Calculated properties

| formula | symmetry | method | heat of formation [eV atom⁻¹] |
|---|---|---|---|
| cubic AgNaCs2F6 | Fm-3m | r2SCAN | -2.37 |
| tetragonal InCd2AgSe4 | I-42m | r2SCAN+rVV10 | -0.61 |
| rhombohedral ScLaO3 | R3c | r2SCAN | -3.81 |
| orthorhombic MoTa3B2 | Amm2 | r2SCAN | -0.65 |
| KAgNiF5 | Pmmm | r2SCAN+U | -2.04 |
| monoclinic MoBr6Cl2 | P2_1/m | r2SCAN | -0.47 |
| hexagonal AgSe | P6_3/mmc | r2SCAN | -0.01 |
| monoclinic NbTe2I2 | C2/m | r2SCAN+rVV10 | -0.48 |
| tetragonal CsICl | I4/mmm | r2SCAN+rVV10 | -1.55 |
| HfBeB | P63/mmc | r2SCAN | -0.65 |
| CuTaO3 | R-3c | vdW-DF-cx | -2.10 |
| orthorhombic Sc2GeF8 | Cmm2 | r2SCAN+rVV10 | -3.68 |